Simulation summary

[hybrid DFT (HSE06)] Ru2B [Pnnm]: density ρ = 10.20 g/cm³
[Ziman's formula (on r²SCAN's electron-phonon coupling, with PBEsol's spin-orbit correction)] rhombohedral LuScSbAs [R3m, No. 160], spin-orbit: if heavy: temperature coefficient of the phonon-limited resistivity at 300 K (r2SCAN, with any spin-orbit correction) = 0.369 % per K
[DFT (r2SCAN)] orthorhombic YTc₂ [Pnnm, No. 58], without spin polarization: rigidity modulus = 24 GPa, tensile modulus = 68.4 GPa
[Meep, on r²SCAN with the gap of HSE06] orthorhombic Ca₂La₂Ag₂Se₃S₃ [Pmn2₁, No. 31]: WGP extinction ratio at 248 nm = 52.8 dB, wire grid polarizer transmission (248 nm) = 42 %
[DFT (r2SCAN)] (102) tetragonal CaSnBi₂ surface [I-42d, No. 122]: work function φ = 4.30 eV
[DFT (r2SCAN)] rhombohedral Na₃Mg₆Al(PO₄)₆ [R-3c, No. 167]: incompressibility = 112 GPa
[r²SCAN+rVV10] monoclinic ScIrSe₃ [P2₁/c, No. 14], without spin polarization: calculated band gap Eg = 0.66 eV
[Meep, on r²SCAN] tetragonal Mn₅Sn₇ [I4mm, No. 107]: image contrast of the mask's dense lines = 92.1 %, mask-induced best-focus difference between two pitches = 14.0 nm
[the bands' velocities (r²SCAN, with PBEsol's spin-orbit correction)] RhSn [P-62m], spin-orbit: if heavy: intraband plasma energy at the r2SCAN level = 5.29 eV
[DFT (r2SCAN)] ScNbSn [I4/mmm]: incompressibility = 100 GPa
[r²SCAN+rVV10] trigonal NaAgTiSe₃ [P-31m, No. 162]: density ρ = 4.96 g/cm³, energy above the convex hull of competing phases = 47 meV atom⁻¹, cohesive energy (E_coh) = 3.87 eV per atom
[DFT (r2SCAN)] tetragonal TiV₃O [P4mm, No. 99]: mean atomic volume = 12.0 Å³ per atom
[r²SCAN+D4] rhombohedral Ge₂Si₃As [R-3m, No. 166]: E_f = 0.00 eV per atom
[r²SCAN+rVV10] Cu3Au2 [I4/mmm]: E_f = -0.03 eV per atom
[hybrid DFT (HSE06)] tetragonal TaCu₃Po₄ [P-42m, No. 111]: calculated Eg^dir = 0.83 eV
[DFT-PBEsol] trigonal AlSiCN [P3m1, No. 156]: rigidity modulus = 142 GPa, tensile modulus = 348 GPa